Calculated properties

At the DFT-PBEsol level, Ta2Mo (P-3m1) shows an elastic stiffness constant C33 of 301.0 GPa, an elastic stiffness constant C44 of 63.51 GPa, a direction-averaged Drude plasma frequency of 6.997 eV, an ab-plane unscreened plasma frequency of 7.104 eV, a bare c-axis plasma frequency ωp,c of 6.777 eV and a direction-averaged ρλ of 6.179 10⁻¹⁶ Ω m².